GaMnNb (#194) by HISS → electronic DOS in a window of about ±0.2 eV centered on the Fermi energy 0.378 states/eV per atom, largest atomic spin magnetic moment 3.913 μ_B
FeSi (#14) by vdW-DF2 → electronic DOS in a window of about ±0.2 eV centered on the Fermi energy 0.902 states/eV per atom, spin polarisation in the vicinity of the Fermi level -37.36 %, largest atomic spin magnetic moment 0.906 μ_B
Pd6SiC2 (P-6) by MS-B86bl → electronic DOS in a window of about ±0.2 eV centered on the Fermi energy 0.298 states/eV per atom
TiSnSe2Te2 (P2/m) by LDA → electronic DOS in a window of about ±0.2 eV centered on the Fermi energy 0.442 states/eV per atom, polycrystalline shear modulus in the Voigt-Reuss-Hill approximation 14.30 GPa, Hill-averaged Young's modulus 38.33 GPa, ν_VRH 0.340
Ga2LaSb (#123) by HSE06 → electronic DOS in a window of about ±0.2 eV centered on the Fermi energy 0.291 states/eV per atom
MoNbW6Ta2 (#38) by LDA → electronic DOS in a window of about ±0.2 eV centered on the Fermi energy 0.437 states/eV per atom
NpPt (Cmcm), +3% biaxial strain in the (001) plane, other dimensions held by PBEsol → electronic DOS in a window of about ±0.2 eV centered on the Fermi energy 4.184 states/eV per atom, mean Fermi speed 0.933 10⁵ m/s, spin polarisation in the vicinity of the Fermi level 85.96 %, largest atomic spin magnetic moment 3.478 μ_B, energy difference ΔE with respect to the unstrained lattice 32.03 meV/atom, average in-plane stress (tensile positive) 7.070 GPa
MnTaC (#189) by r2SCAN → electronic DOS in a window of about ±0.2 eV centered on the Fermi energy 0.515 states/eV per atom
SrAu4As2 (#166) by PBEsol → electronic DOS in a window of about ±0.2 eV centered on the Fermi energy 0.230 states/eV per atom
Ir7Cu (#225) by HSE06 → electronic DOS in a window of about ±0.2 eV centered on the Fermi energy 0.700 states/eV per atom
Ga2GeN (#194), at 6 GPa by r2SCAN → electronic DOS in a window of about ±0.2 eV centered on the Fermi energy 0.296 states/eV per atom
Ni2NbZrSi4 (#99) by vdW-DF3-opt2 → electronic DOS in a window of about ±0.2 eV centered on the Fermi energy 0.713 states/eV per atom
IrSe2 (R-3m) by MN12-L (remark: doubtful: the average over energy may be far from the value at the Fermi level itself, and can even change the other way) → electronic DOS in a window of about ±0.2 eV centered on the Fermi energy 0.909 states/eV per atom
MoRuIrO6 (P3m1), -2.4% biaxial strain in the (0001) plane by r2SCAN → electronic DOS in a window of about ±0.2 eV centered on the Fermi energy 0.365 states/eV per atom, spin polarisation in the vicinity of the Fermi level 6.07 %, largest atomic spin magnetic moment 1.752 μ_B, energy difference ΔE with respect to the unstrained lattice 18.09 meV/atom, average in-plane stress (tensile positive) -10.41 GPa
ZnRh2Nb (#139), +3.6% shear strain between [001] and [110] by r²SCAN-L → electronic DOS in a window of about ±0.2 eV centered on the Fermi energy 0.396 states/eV per atom, mean Fermi speed 5.366 10⁵ m/s, energy difference ΔE with respect to the unstrained lattice 6.071 meV/atom, τ 3.628 GPa
Ni2PdRuB2 (#42), -2.4% biaxial strain in the (010) plane, other dimensions held by optB88-vdW (remark: doubtful: the average over energy may be far from the value at the Fermi level itself, and can even change the other way) → electronic DOS in a window of about ±0.2 eV centered on the Fermi energy 0.446 states/eV per atom
Ir8Si (#139) by optB88-vdW → electronic DOS in a window of about ±0.2 eV centered on the Fermi energy 1.149 states/eV per atom
AlLiCu4 (#12) by r2SCAN → electronic DOS in a window of about ±0.2 eV centered on the Fermi energy 0.285 states/eV per atom, polycrystalline shear modulus in the Voigt-Reuss-Hill approximation 45.09 GPa, Hill-averaged Young's modulus 119.7 GPa, ν_VRH 0.327, speed of sound (longitudinal, polycrystalline) 5.148 km/s, shear sound speed (polycrystalline) 2.610 km/s
Zn3Sb2 (#12) by PBEsol → electronic DOS in a window of about ±0.2 eV centered on the Fermi energy 0.043 states/eV per atom
rock-salt ScP (Fm-3m) by AM05 → electronic DOS in a window of about ±0.2 eV centered on the Fermi energy 0.132 states/eV per atom, energy relative to the NiAs-type phase -125.0 meV/atom
TaHfS3Se (#8) by rev-vdW-DF2 → electronic DOS in a window of about ±0.2 eV centered on the Fermi energy 0.348 states/eV per atom
body-centered cubic Pd by r2SCAN → electronic DOS in a window of about ±0.2 eV centered on the Fermi energy 1.224 states/eV per atom, mean Fermi speed 4.927 10⁵ m/s
V3Sb (Pm-3n), on the lattice of Nb3Sb by WC → electronic DOS in a window of about ±0.2 eV centered on the Fermi energy 0.913 states/eV per atom
AlAuW2 (#139) by SCAN+rVV10 → electronic DOS in a window of about ±0.2 eV centered on the Fermi energy 0.552 states/eV per atom, mean Fermi speed 4.784 10⁵ m/s